According to r2SCAN, Zr4RhGe (#97) has a volume of 19.8 Å³ per atom.
At the PET-OMat-S (machine-learned potential) level, Sc4PdNi2Zn (#166) shows a volume of 17.2 Å³ per atom.
At the r2SCAN level, BaSbO3 (#148) shows a volume of 15.2 Å³ per atom.
At the SevenNet-l3i5+D3(BJ) (machine-learned potential) level, CaBi2O4 (#12) shows a volume of 17.2 Å³ per atom.